{"formula": "the reaction CH2C(CH)OH* → CH2C(CH)O* + H* on Ru(10-11)", "xc": "r²SCAN+rVV10//rev-vdW-DF2", "remark": "the same calculation in rev-vdW-DF2 missed its lab check", "Ea from the adsorbed reactant [eV]": 0.93}
{"formula": "reaction Ti(N(CH3)2)Cl2* → Ti(N(CH3)2)Cl* + Cl* on Al-terminated γ-TiAl(110)", "xc": "rev-vdW-DF2", "remark": "this method missed its lab check", "Ea from the adsorbed reactant [eV]": 0.50}
{"formula": "the reaction SiH3N(CH3)2* → N(CH3)2* + SiH3* on Ni/Si-terminated NiSi(111) precovered with 2.6 Si per nm²", "case": "1.16 nm² cell", "xc": "optB88-vdW//rev-vdW-DF2", "remark": "the same calculation in rev-vdW-DF2 missed its lab check on clean surfaces' barriers", "Ea from the adsorbed reactant [eV]": 0.40, "transition-state energy relative to the gas-phase reactant [eV]": -0.54, "ETS(covered) − ETS(clean), both relative to the gas phase [eV]": 0.74}
{"formula": "the reaction HCO* → CO* + H* on N/Ti-terminated TiN(100)", "xc": "rev-vdW-DF2", "remark": "this method missed its lab check", "Ea from the adsorbed reactant [eV]": 0.62}